formula & space group & case & functional & result \\
\hline
Ge₃Si₅ & Cm, monoclinic & - & GW (G₀W₀@PBE) & calculated direct gap Eg,dir 1.377 eV \\
ThAl & Cmcm, orthorhombic & uniaxial strain ε = +3.6% along [100] & GGA-PBEsol & DOS near EF (about ±0.2 eV) 0.990 states/eV per atom; Fermi-surface average of vF 3.567 10⁵ m/s; E_strain 5.736 meV/atom; uniaxial stress σ (positive in tension) 2.177 GPa \\